Task: estimate the GGA-PBEsol result for the (100) surface of V8N (space group P42/mnm) (4.3 Å film).
Answer: surface formation energy 3.01 J/m^2

Q: What does GGA-PBEsol give for Zn substituting for Al (15-fold site) in Nb3CrAl2C2 (space group P3m1) (1 in 8)?
A: The substitution energy is 0.54 eV.

Q: What does r²SCAN+D3(BJ)-ATM give for the Cu₃SrGe₂(110) surface (space group C2/m) (11.6 Å slab)?
A: The electron work function is 3.40 eV.

Q: What does PBEsol+SOC give for the Te_Cu defect (site 1 of 2) in Cu₃PS₄ (space group Pmn2₁) (on 1 of 12 sublattice sites)?
A: The net spin magnetization integrated over the cell is 0.943 μB, the maximum site-projected spin moment is 0.267 μB and the maximum absolute site-resolved orbital moment m_orb is 0.005 μB.

Task: estimate the r²SCAN result for the V_Te⁰ defect (site 2 of 6) in Zn₃Cd₂MgTe₆ (space group Pm) (supercell size: 24 atoms, reference: pure elements).
Answer: defect formation energy 3.30 eV

Task: estimate the r²SCAN result for the MgLiBN₂(100) surface (space group I4̄m2) (11.3 Å slab).
Answer: EA 2.04 eV

Q: What does HSE give for the Liᵢ⁰ defect in fluorite PuO₂ (periodic cell with 24 atoms)?
A: The net spin magnetization integrated over the cell is 33 μB and the maximum site-projected spin moment is 3.935 μB.

Task: estimate the HSE result for the alpha-cristobalite BeF₂(001) surface (6.6 Å slab).
Answer: ionization potential (IP) 11.02 eV

Q: What does rMS-RPBEl give for Na substituting for Mo in α-MoB2 (space group P6/mmm) (1 in 18)?
A: The near-Fermi-level density of states (DOS, window half-width ≈ 0.4 eV) is 0.458 states/eV per atom.

Q: What does HSE give for Br substituting for O (next to 2 Al and 1 V) in AlVO4 (space group Pnc2) (1 in 16)?
A: The substitution energy is 3.64 eV.

Task: estimate the sX-LDA result for the LaCN₂F(100) surface (space group Cmcm) (7.7 Å slab).
Answer: ionization potential (IP) 5.81 eV

Q: What does r²SCAN+rVV10 give for the CrInO₃(0001) surface (space group R3̄) (9.4 Å slab)?
A: The ionization potential (IP) is 4.59 eV.

Task: estimate the GGA-PBEsol result for the Au_Ag defect (next to 10 Ag and 2 As) in Ag₈As (space group I4/mmm) (on 1 of 24 sublattice sites).
Answer: near-Fermi-level density of states (DOS, window half-width ≈ 0.4 eV) 0.303 states/eV per atom

Q: What does r²SCAN give for AgAu₆ (space group P4/mmm)?
A: The a is 4.022 Å and the c lattice constant is 8.138 Å.

Task: estimate the LAK result for the Sn₂HfGeO₈(010) surface (space group Immm) (10.0 Å slab).
Answer: ionization potential (IP) 7.20 eV

Task: estimate the PET-OMat-S (machine-learned potential) result for Sn₂MgBa₂ (space group C2/m).
Answer: B0 29 GPa

Q: What does GAM give for Ga₃PdMg₂ (space group P6₃/mmc) (remark: doubtful: it includes the strain energy of another functional's geometry)?
A: The E_f is -0.32 eV/atom.

Task: estimate the r²SCAN-L result for the B_N defect in Ga₂V₃N (space group P4₁32) (on 1 of 4 sublattice sites).
Answer: near-Fermi-level density of states (DOS, window half-width ≈ 0.4 eV) 0.581 states/eV per atom

Q: What does N12 give for RbAmCO5 (space group P63/mmc) (remark: doubtful)?
A: The near-Fermi-level density of states (DOS, window half-width ≈ 0.4 eV) is 0.439 states/eV per atom and the spin polarization ratio near the Fermi energy is 100 %.

Q: What does r²SCAN give for the V_P⁰ defect (site 7 of 8) in ordered In₀.₅Ga₀.₅P (space group R3m) (supercell size: 48 atoms, reference: pure elements)?
A: The defect formation energy is 3.48 eV.

Task: estimate the PBEsol+DMFT result for AlPt₉Nb₂ (space group P4/mmm).
Answer: largest long-lived d-shell local moment in the paramagnetic state 0.203 μB and max. d-shell μ_inst 1.706 μB

Q: What does r²SCAN give for Si₆CSn₄Ge (space group P1)?
A: The average distance from Sn to its 4 nearest neighbors is 2.590 Å.

Task: estimate the HSE06+D3(BJ) result for a neutral Se vacancy (site 1 of 2) in In2TeSe (space group P3m1) (32-atom cell).
Answer: computed largest eigenvalue gap in the neighborhood of the Fermi level 0.634 eV and computed ε(lowest unoccupied) − ε(highest occupied) 0.634 eV

Q: What does r²SCAN give for the Co₃Mo₂Si₄(100) surface (space group Imm2) (7.7 Å slab)?
A: The mean nearest-neighbour distance is 2.289 Å, the distance between the top and bottom atomic planes of the slab is 5.900 Å and the minimum atomic pair distance r_min is 2.207 Å.

Q: What does BLYP give for the honeycomb layered Na₃SbCo₂O₆(010) surface (9.1 Å slab)?
A: The maximum site-projected spin moment is 2.566 μB.

Task: estimate the MACE-MPA-0 (machine-learned potential) result for Mn2FeCoAl2 (space group P4mm).
Answer: volume 11.8 A^3/atom

Q: What does rev-vdW-DF2 give for a 2D sheet of ordered In₀.₈₇₅Ga₀.₁₂₅Se (space group R3m) (1 monolayer)?
A: The computed VBM–CBM gap is 1.45 eV.

Task: estimate the r²SCAN result for the (11-20) surface of PdCu2Sn2 (space group P-6m2) (4.4 Å film).
Answer: near-Fermi-level density of states (DOS, window half-width ≈ 0.2 eV) 0.383 states/eV per atom

Task: estimate the GGA-PBEsol result for a (110) thin film of FeMn₂Ge (approximately 8 Å thick) (remark: doubtful).
Answer: electron work function 4.70 eV

Q: What does GGA-PBEsol give for BiK₂Rb (space group P6̄m2)?
A: The GH is 5.79 GPa, the Hill Young's modulus EH is 14.81 GPa, the C11 is 20.87 GPa, the C12 is 9.44 GPa, the C13 is 4.04 GPa and the C33 is 23.67 GPa.

Q: What does PET-MAD-S 1.6 (machine-learned potential) give for the V_Ta⁰ defect in MoW₂Ta (space group F4̄3m) (supercell size: 32 atoms, reference: pure elements)?
A: The defect formation energy is 3.67 eV.

Task: estimate the GGA-PBEsol result for a (100) thin film of InZnAu₄Sr (~7 Å thick, outermost Au replaced by Cu) (remark: doubtful).
Answer: near-Fermi-level density of states (DOS, window half-width ≈ 0.2 eV) 0.352 states/eV per atom